SrPd2ZnGa in I-4m2, neutral Pd vacancy defect, supercell size: 25 atoms | r2SCAN | average displacement of first-nearest-neighbor atoms away from the defect site: -0.071 Å | maximum change in position of a host atom: 0.275 Å
MnAl6 in Cmcm, Pd substituting for Mn, 1 in 6 | PBEsol | ΔE_sub: -0.5 eV
Ti2TaNb8 in C2/m, (001) surface, slab thickness = 12.3 Å | HISS | work function: 3.7 eV
BaSrO4 in Cmmm | LDA (remark: doubtful: it includes the strain energy of another functional's geometry) | mixing enthalpy with respect to I4/mmm BaO2 and I4/mmm SrO2: 29.91 meV/atom